DFT results

- Ag at the coherent interface of Cu(111) with two sheets of h-BN, one solute atom per 0.66 nm², matched at 1:1 surface cells, rotated by 0°, BN strained by 0.7% and 0.7%: r²SCAN+rVV10 (remark: not checked against measurements; an idealized interface, with no sites tried inside the BN) energy change on moving the solute from a substitutional site in bulk Cu to the most stable segregation site -0.52 eV
- quartz (SiO2) (P3221), Ir_i, net spin 1 μB at charge 0 and 0 μB at charge -1: HSE06 (remark: such barriers missed their lab check, and real ones can be far lower) classical activation energy for electron capture at charge 0, from the CC diagram 0.60 eV, Marcus barrier for electron capture in charge state 0 0.35 eV
- gaseous 4-methylamino-3-penten-2-one (Hacnac), C atom (bonded to 3 H and N), isolated molecule: r²SCAN+rVV10 carbon–hydrogen bond length 1.09 Å, carbon–nitrogen bond length 1.44 Å
- O_i in a-In-Ga-Zn-O (In:Ga:Zn = 5:1:6), charge -1, with O bonded to Zn at 2.07 Å, In at 2.15 Å, In at 2.19 Å: r²SCAN (remark: a learned potential made the glass) Bader partial charge on that oxygen -0.91 e
- gaseous Ta(SH)4, name: tetrakis(sulfanyl)tantalum: ωB97M-V//ωB97X-D3(BJ) (remark: not checked against measurements) vertical ionization potential 7.42 eV, adiabatic ionization potential 6.94 eV, vertical electron affinity EA_v 1.28 eV
- Si3Ge (P-4m2) with B on 2.08% of the Si sites (7.5×10²⁰ cm⁻³), ordered alloy, periodic array of neutral dopants, site beside 4 Si, at the undoped r2SCAN lattice, site symmetry -42m, no spin-orbit coupling: HSE06 on r²SCAN geometries (remark: this method missed its lab check; another form is close in energy, and other methods may prefer it) computed doping-induced band gap change between the host-like band edges -0.092 eV
- Mo(NMe2)4 adsorbed on Si(100)-(2×1), with one H on each dimer atom, coverage 0.85 per nm², intact: RPBE-D3//r²SCAN+rVV10 (remark: not checked against measurements; the gap nearly closes, so it's sensitive to the cell and method) adsorption energy, negative when adsorption is favourable -0.69 eV
- surface reaction SiN(CH3)2_ads → N(CH3)2_ads + Si_ads on single-crystal W(110): harmonic transition-state theory on RPBE//rev-vdW-DF2 log10 of the forward rate coefficient in s⁻¹ at 200 °C 2.5, log10 of the forward rate coefficient in s⁻¹ at 300 °C 4.1, log10 of the forward rate coefficient in s⁻¹ at 400 °C 5.3, log10 of the reverse rate coefficient in s⁻¹ per surface site at 300 °C, for unit coverages of the reacting species 7.0
- low-density amorphous InGaZnO4 (5.24 g/cm³), O atom (bonded to 1 Ga and 2 Zn; 2.39 Å from the defect) at interstitial H (charge +1; as a hydroxyl; nearest metals In at 2.6 Å, Zn at 2.7 Å, Zn at 2.7 Å, Zn at 2.7 Å and Ga at 3.3 Å): r²SCAN (remark: not checked against measurements; a learned potential made the glass; without the cell's charged background, about 0.2 eV higher per unit of positive charge; with the core hole its sign may differ) initial-state O 1s core-level binding energy shift relative to the O average in the defect-free film 0.40 eV, O 1s BE shift (initial state only, same atom, defective minus pristine) 0.35 eV
- CuAl2 (I4/mcm), free-standing 0.8 nm thick (100) film, 8 atomic layers, both faces Al-terminated and cut 1.09 Å above the next Al layer, with 3.5 F atoms/nm² adsorbed in an ordered layer on the top face: PBEsol on rescaled r²SCAN geometries (remark: this method missed its lab check on elements' work functions) WF (avg. of top and bottom faces) 4.98 eV
- (0001)-oriented β-Si3N4 covered by OH and NH species at respective areal densities of 6.0 and 6.0 per nm², etch step (*N)2(*NH)SiF + H2O(g) → (*N)2SiF(OH)···*NH2 (H2O adding across the Si-N back bond (to *NH)), 1.50 nm² cell: rev-vdW-DF2//r²SCAN+rVV10 (remark: r2SCAN+rVV10 missed its lab check on barriers; the surface is metastable, as it has a lower form) E(TS) − E(adsorbed reactants) 1.78 eV, barrier height relative to the separated reactants 1.24 eV, ΔE‡_rev 0.68 eV
- gas-phase EI fragmentation pathway RuH3 + e⁻ → RuH2 + H⁺ + 2e⁻: PBE0-D3(BJ)//ωB97X-D3(BJ) (remark: not checked against measurements) 0 K thermochemical limit for the reaction 16.06 eV
- face-centered cubic Ag, (001) top surface, current in that plane and perpendicular to [110], single crystal with fully diffuse surfaces: r²SCAN + a Boltzmann size-effect model (remark: not checked against measurements) resistivity of a 5 nm wide square wire at 295 K 13.8 uOhm cm, resistivity of a 10 nm wide square wire at 295 K 8.17 uOhm cm, resistivity of a 20 nm wide square wire at 295 K 5.17 uOhm cm
- pristine TiN(100), tricarbonyl(trimethylenemethane)ruthenium adsorbed on a full inhibitor layer of butyltrihydroxysilane (bound by Si(nBu)(OH)3 → SiC4H11O3* + ½ H2; 5.6 per nm²), less one molecule per cell,, 1.78 nm² cell: r²SCAN+rVV10 (remark: not checked against measurements) energy of molecular adsorption, with negative values meaning bound -0.66 eV
- reaction of adsorbed MoO2F2 with adsorbed Si(CH3)3 to form adsorbed MoO2F and SiF(CH3)3 on Mo(110): r²SCAN+rVV10//rev-vdW-DF2 (remark: the same calculation in rev-vdW-DF2 missed its lab check; a lower minimum lies just before the saddle; only an estimate, as no saddle converged; further bonds break past the saddle) activation energy E_a (reference: reactants adsorbed separately) 1.45 eV
- SiH* adlayer on HfSi(210) (Si termination, b < c < a), 1.07 nm² cell: optB88-vdW//rev-vdW-DF2 (remark: not checked against measurements; lies above a mixture of thinner and denser layers in rev-vdW-DF2) mean energy of formation per adsorbate from SiH4(g) and H2(g) at 5.6 per nm² -0.32 eV
- In-Ga-Zn oxide (amorphous, 4:1:1 metal atomic ratio), O atom (bonded to 2 In and 2 Zn at 1.97 to 2.21 Å), defect-free, quenched sample 4: HSE06 on r²SCAN geometries (remark: such values missed their lab check; a learned potential made the glass) ¹⁷O quadrupolar coupling constant C_Q 2.08 MHz
- gaseous CH3F⁺, doublet, cation of: fluoromethane: ωB97X-D3(BJ) zero-point energy E_ZP 0.909 eV, harmonic wavenumber of the lowest-frequency vibration 803 cm-1, maximum harmonic vibrational wavenumber 3210 cm-1
- gaseous P(OEt), name: ethoxophosphorus: ωB97M-V//ωB97X-D3(BJ) (remark: the singlet is spin-contaminated, so the true gap is probably about twice this) singlet–triplet electronic energy gap (E_S − E_T) 0.27 eV
- P21/c ZrO2 with 18.8% of the cations replaced by Sb, charge-balanced by O vacancies at 4.69% site concentration, stress-free, one quasi-random Zr26Sb6O61 cell: HSE06 (remark: not checked against measurements) computed E_gap (counting any defect levels) 3.0 eV
- Si-doped wurtzite GaN with Si on 18.8% of cation sites and charge-compensating vacancies on 6.25% of cation sites, stress-free, one quasi-random Ga36Si9N48 cell: r²SCAN (remark: not checked against measurements) k_t² 1.6 %
- cyclo[CH(CH2CH3)CH2CH2CH2CH2]* → cyclo[C(CH2CH3)CH2CH2CH2CH2]* + H* on δ-Ni2Si(100) with Ni termination, lattice axes ordered b < a < c: harmonic transition-state theory on RPBE//rev-vdW-DF2 log10 of the reverse rate coefficient in s⁻¹ per surface site at 300 °C, for unit coverages of the reacting species 8.9, log10 of the probability of reaction per surface impingement from the gas at 300 °C -16.5
- first intermediate in the aqueous cleavage of the Si-H bond of Si(OH)F2-H by OH⁻, 3 further explicit waters, etchant at 1 mol/L, associative path; at this point: adduct: B3LYP-D4/C-PCM Si-H bond distance (bond to the leaving group) 1.479 Å
- amorphous In2O3, In atom (bonded to 4 O; to 5 O without the defect; 2.19 Å from the defect) at an O vacancy (charge +2; the missing O was bonded to 4 In; nearest metals In at 2.2 Å, In at 2.3 Å, In at 2.3 Å, In at 2.7 Å and In at 3.6 Å): r²SCAN (remark: not checked against measurements; a learned potential made the glass; includes a lasting rearrangement of the glass; without the cell's charged background, about 0.2 eV higher per unit of positive charge; with the core hole its sign may differ) initial-state In 1s core-level binding energy shift relative to the In average in the defect-free film 0.37 eV, In 1s BE shift (initial state only, same atom, defective minus pristine) 0.07 eV